Computed values

| Formula | Symmetry | Functional | Remark | Energy of mixing from LaInO3 and LaGaO3 in the Imma structure [meV/atom] |
|---|---|---|---|---|
| La2InGaO6 | C2/m | SevenNet-l3i5 (machine-learned potential) | doubtful: the cell and its end members may not have kept one structure | 11.55 |